Calculated properties

1. monoclinic NaCrP2S7 [C2, no. 5], (001) biaxial strain, ε_∥ = +2.4%, ε_⊥ = 0: PBE mean NN distance 2.177 Å, d_min(P–first shell) 2.035 Å, largest P–ligand distance in the first coordination shell 2.153 Å
2. Ti2CN [P-3m1], +2.25% uniaxial strain along [0001], other dimensions held: PBE mean NN distance 2.163 Å, d_min(N–first shell) 2.182 Å, largest N–ligand distance in the first coordination shell 2.182 Å
3. cubic Nd2Ir2O7 [Fd-3m, no. 227], (001) biaxial strain, ε_∥ = +4.5%, ε_⊥ = 0: PBE mean NN distance 2.145 Å, d_min(Nd–first shell) 2.322 Å, largest Nd–ligand distance in the first coordination shell 2.642 Å
4. monoclinic Cr2VTe4 [C2/m, no. 12], (001) biaxial strain, ε_∥ = -3%, ε_⊥ = 0: PBEsol mean NN distance 2.642 Å, d_min(Cr–first shell) 2.632 Å, largest Cr–ligand distance in the first coordination shell 2.923 Å
5. ZrSn3S8, 2D slab, +1.5% in-plane uniaxial strain perpendicular to the shortest lattice vector, other dimensions fixed: PBE mean NN distance 2.581 Å, thickness between the outermost atoms 2.974 Å, d_min(Zr–first shell) 2.571 Å, largest Zr–ligand distance in the first coordination shell 2.644 Å
6. In6Te3Se2S [Cm], +2.25% shear strain between [010] and [001]: PBE+D3(BJ) mean NN distance 2.716 Å, d_min(In–first shell) 2.586 Å, largest In–ligand distance in the first coordination shell 2.822 Å
7. Cd3S3O10 [P21], on the lattice of Cd3Se3O10: PBEsol mean NN distance 1.663 Å, avg. 1NN shell distance (S site) 1.535 Å
8. cubic ordered Hf0.5Zr0.5W2 [F-43m, no. 216], (001) biaxial strain, ε_∥ = +4.5%, ε_⊥ = 0: PBE mean NN distance 2.904 Å, d_min(W–first shell) 2.760 Å, largest W–ligand distance in the first coordination shell 2.822 Å
9. rhombohedral Mg2TiGeO6 [R3, no. 146], keeping the Mg2SnGeO6 lattice: r²SCAN mean NN distance 1.951 Å, mean Ti-site bond distance (CN = 6) 2.006 Å
10. orthorhombic CsCNS [Pnma, no. 62], sheared by +2.4% between the [010] and [001] axes: PBEsol mean NN distance 1.785 Å, d_min(C–first shell) 1.192 Å, largest C–ligand distance in the first coordination shell 1.192 Å
11. monoclinic ordered Mg2Hf0.5Zr0.5O4 [C2/m, no. 12], keeping the Mg4HfTiO8 lattice: r²SCAN mean NN distance 1.996 Å, mean Zr-site bond distance (CN = 6) 2.077 Å
12. trigonal ordered In0.5Al0.5Sb [P3m1, no. 156], keeping the InGaSb2 lattice: PBE mean NN distance 2.746 Å, mean Al-site bond distance (CN = 4) 2.738 Å
13. triclinic Ga2ScAlO6 [P1, no. 1], (100) biaxial strain, ε_∥ = +1.5%, ε_⊥ = 0: PBEsol mean NN distance 1.870 Å, d_min(Al–first shell) 1.774 Å, largest Al–ligand distance in the first coordination shell 2.124 Å
14. monoclinic Ir2PtNiSi4 [Pm, no. 6], (100) biaxial strain, ε_∥ = +2.4%, ε_⊥ = 0: PBEsol mean NN distance 2.408 Å, d_min(Pt–first shell) 2.417 Å, largest Pt–ligand distance in the first coordination shell 3.077 Å
15. trigonal InAl5N5As [P3m1, no. 156], keeping the GaAl5N5As lattice: rVV10 mean NN distance 1.973 Å, mean In-site bond distance (CN = 3) 2.103 Å
16. trigonal ordered GaP0.5As0.5 [P3m1, no. 156], (10-10) biaxial strain, ε_∥ = -3%, ε_⊥ = 0: PBEsol mean NN distance 2.329 Å, d_min(Ga–first shell) 2.308 Å, largest Ga–ligand distance in the first coordination shell 2.393 Å
17. rhombohedral ordered Cs2Hg0.5Cd0.5Te [R-3m, no. 166], (0001) biaxial strain, ε_∥ = +2%, ε_⊥ = 0: PBE mean NN distance 3.948 Å, d_min(Hg–first shell) 3.945 Å, largest Hg–ligand distance in the first coordination shell 4.021 Å
18. tetragonal HfCd [P4/nmm, no. 129], keeping the TiCd lattice: PBE mean NN distance 2.906 Å, mean Hf-site bond distance (CN = 12) 3.007 Å
19. orthorhombic Ba2TiSnO6 [Pmm2, no. 25], uniaxial [001] strain of +1.6%, laterally clamped: r²SCAN mean NN distance 2.144 Å, d_min(Ti–first shell) 1.826 Å, largest Ti–ligand distance in the first coordination shell 2.041 Å
20. trigonal HfSiCSn [P3m1, no. 156], keeping the GeSiCSn lattice: rev-vdW-DF2 mean NN distance 2.317 Å, avg. 1NN shell distance (Hf site) 2.805 Å
21. orthorhombic Cd3CSe [Pmmm, no. 47], keeping the Cd3CTe lattice: PBE mean NN distance 2.465 Å, mean Se-site bond distance (CN = 4) 2.869 Å
22. monoclinic ordered In0.5GaAl0.5O3 [Cm, no. 8], sheared by +2.25% between the [001] and [010] axes: PBE mean NN distance 1.874 Å, d_min(Ga–first shell) 1.830 Å, largest Ga–ligand distance in the first coordination shell 2.232 Å
23. SnGe2N4 [P21/m], -1.5% biaxial strain in the (100) plane, other dimensions held: r²SCAN mean NN distance 1.849 Å, d_min(N–first shell) 1.817 Å, largest N–ligand distance in the first coordination shell 2.037 Å
24. tetragonal SrCu2S2 [I4/mmm, no. 139], keeping the BaCu2S2 lattice: r²SCAN mean NN distance 2.586 Å, mean Sr-site bond distance (CN = 8) 3.240 Å
25. MgCu2O3, 2D slab: LDA mean NN distance 1.908 Å, thickness between the outermost atoms 0.000 Å, unit cell dimension a 5.417 Å, unit cell dimension b 16.27 Å, mean Cu-site bond distance (CN = 4) 1.906 Å
26. monoclinic ordered W0.5Mo0.5S1.5Se0.5 [Cm, no. 8], (100) biaxial strain, ε_∥ = -3%, ε_⊥ = 0: PBE+D3(BJ) mean NN distance 2.405 Å, d_min(W–first shell) 2.377 Å, largest W–ligand distance in the first coordination shell 2.513 Å
27. In6Se5S, 2D slab, both in-plane lattice constants changed by +1.2%: PBEsol mean NN distance 2.613 Å, thickness between the outermost atoms 5.325 Å, d_min(S–first shell) 2.541 Å, largest S–ligand distance in the first coordination shell 2.541 Å
28. tetragonal WSe3 [P4/ncc, no. 130], (001) biaxial strain, ε_∥ = -1.5%, ε_⊥ = 0: r²SCAN+D3(BJ) mean NN distance 2.335 Å, d_min(W–first shell) 2.237 Å, largest W–ligand distance in the first coordination shell 2.433 Å
29. Mo3ReS8 [Imm2], +1.5% uniaxial strain along [100], other dimensions held: PBE+D3(BJ) mean NN distance 2.393 Å, d_min(Mo–first shell) 2.399 Å, largest Mo–ligand distance in the first coordination shell 2.433 Å
30. SnSe2, 2D slab: PBE mean NN distance 2.741 Å, thickness between the outermost atoms 3.188 Å, unit cell dimension a 3.862 Å, mean Sn-site bond distance (CN = 6) 2.741 Å
31. rhombohedral Zr3Sn3N8 [R3m, no. 160], keeping the Zr3Ge3N8 lattice: PBE mean NN distance 2.128 Å, mean Sn-site bond distance (CN = 4) 2.204 Å
32. ZrSnSe4, 2D slab, keeping the TiSnSe4 lattice: PBEsol mean NN distance 2.664 Å, thickness between the outermost atoms 3.300 Å, mean Zr-site bond distance (CN = 6) 2.666 Å